- bare RuAl(110) surface, Ru atom (in C14H17Ru; bonded to 8 C, and to 2 Al and Ru of the surface) of reacted Ru(EtCp)2 (split into C14H17Ru (on Al and Ru) and H (on Ru)), coverage 1.00 per nm²: RPBE ΔSCF on r2SCAN+rVV10 geometries (remark: its lab check passed, but had no case like this; its calibration, in a metal, may not carry over; other products may be lower; less sure for a transition metal in a compound) core-level Ru 3d5/2 binding energy (from the Fermi level, calibrated to one measured line) 280.00 eV
- bare Ru(0001), surface Ru atom (bonded to 9 Ru, and to Si of the adsorbate; level with the adsorbate-free surface's top heavy atom) beside reacted SiMe3(OEt) (split into C4H11OSi (on Ru) and CH3 (on Ru)), coverage 0.99 per nm²: r2SCAN ΔSCF on r2SCAN+rVV10 geometries (remark: its lab check passed, but had no case like this; other products may be lower) core-level Ru 3d5/2 binding energy (from the Fermi level, calibrated to one measured line) 279.58 eV, core-level Ru 3d5/2 binding-energy shift (relative to the substrate's own line) -0.41 eV, initial-state part of the Ru 3d5/2 shift (relative to the substrate's own line) -0.43 eV, final-state (screening) part of the Ru 3d5/2 shift (relative to the substrate's own line) 0.02 eV